Computed values

According to DFT-PBEsol, Ti4Co7Ge6 (Im-3m) has a volume of 13 Å³/atom.
According to DFT-PBEsol, MnFeNi (P3m1) (-1.5% uniaxial strain along [0001]) has a mean transverse strain of 0.299 %.
At the WC level, HfSnS$_4$ (P3m1, trigonal) (remark: doubtful: it includes the strain energy of another functional's geometry) shows a formation energy of -1.1 eV/atom.
According to PBE+D3(BJ), alpha-Al$_2$O$_3$ (R$\bar{3}$c, rhombohedral) (under 7.5 GPa pressure) (remark: doubtful: it includes the strain energy of another functional's geometry) has an enthalpy relative to the C2/m structure of -67.29 meV/atom.
At the DFT-PBEsol level, In$_3$AsSb$_2$ (Imm2, orthorhombic) (-0.75% [100] uniaxial strain) shows a volume of 32 Å³/atom.
At the DFT (LDA) level, TiSSe (P3m1, trigonal) (remark: doubtful: it includes the strain energy of another functional's geometry) shows a formation energy of -1.3 eV/atom.
According to DFT-PBEsol, Fe$_2$PdMn (P3m1, trigonal) (remark: not the ground state; doubtful) has a density of 9.906 g/cm³, a mean distance to the nearest neighbour of 2.417 Å, a lattice constant a of 2.553 Å, a lattice constant c of 8.106 Å and a mean distance from the Mn site to its 12 nearest neighbours of 2.517 Å.
According to DFT-PBEsol, W$_7$Ru (P$\bar{4}$m2, tetragonal) has a computed band gap of 0.0 eV.
At the hybrid DFT (HSE06) level, Ta$_2$S$_5$ (Pbam, orthorhombic) (under 3 GPa pressure) shows a computed band gap of 1.1 eV.
At the GFN1-xTB (tight binding) level, Ru$_{11}$Mo (Pmm2, orthorhombic) (+3% strain along the [100] axis, no transverse cell relaxation) shows an energy relative to the unstrained cell of 13.05 meV/atom and a uniaxial stress, positive in tension of 8.861 GPa.
At the r²SCAN+SOC level, HfTiN (Cmmm, orthorhombic) shows a density of states within about 0.2 eV of the Fermi level of 0.425 states/eV per atom.
At the WC level, Pt$_2$MnGa (Fm$\bar{3}$m, cubic) (lattice fixed to that of Co$_2$MnGa) shows a density of states within about 0.2 eV of the Fermi level of 0.640 states/eV per atom, a mean Fermi velocity of 4.231 10⁵ m/s, a spin polarisation near the Fermi level of -38.74 % and a largest spin moment on one atom of 3.052 μB.